Calculated properties

When the gas-phase dissociative ionization e⁻ + MoO2Cl(OiPr) → MoO2Cl + OiPr⁺ (rearranged) + 2 e⁻ is calculated with PBE0-D3(BJ)//ωB97X-D3(BJ) (remark: not checked against measurements), the thermochemical reaction threshold ΔE(0 K) is 9.86 eV.
When Cu on Hf's site in HfZrO4 in Pc (polar orthorhombic phase, Hf and Zr in alternate (001) planes, charge -1, spin 1, about C1 symmetry) is calculated with DFT-HSE06, the spin population summed over all Cu atoms is 1.02 electrons, the spin population summed over all Hf atoms is 0.00 electrons, the spin population summed over all O atoms is 0.98 electrons and the spin population summed over all Zr atoms is 0.00 electrons.